Calculated properties

Calculations on rhombohedral Ga$_2$V$_3$Ti$_3$ (#155) with r2SCAN meta-GGA yield a volume per atom of 15.2 Å3/atom. Calculations on monoclinic ThCu$_2$Tl$_2$Se$_4$ (#12) with r2SCAN+rVV10 yield a hole effective mass along the b axis of 0.66 m_e, a hole mass 12° off the a-axis of 3.4 m_e and a m* of holes at 12° from the normal to (001) of 10 m_e. With r2SCAN meta-GGA, we obtain for orthorhombic InLa$_4$Ge$_3$ (#25) a plasma frequency of 2.49 eV, an RMS Fermi velocity of 3.42 ×10⁵ m/s, a ρλ of 28.8 ×10⁻¹⁶ Ω m², a plasma frequency along the direction where it is lowest of 1.50 eV, an ω$_p$,max of 3.65 eV and a resistivity–mean free path product along the best axis of 13.9 ×10⁻¹⁶ Ω m². With r2SCAN+U+rVV10 shifted to the HSE06 gap, we obtain for triclinic MoSn$_2$F$_8$ (#2) a principal refractive index at 589 nm (45° from a) of 1.79, a RI at 589 nm (vibration direction 48° from b) of 1.90 and an index of refraction at 589 nm for light polarized 5° from the c-axis of 1.93.